{"formula": "zinc telluride", "case": "Mn atom occupying a Zn lattice site, lowest-energy configuration for each charge state", "xc": "r2SCAN meta-GGA", "remark": "not checked against measurements", "diagonal component of the isotropic elastic dipole tensor, P11 = P22 = P33 (charge state 0, positive for lattice expansion) [eV]": 1.9}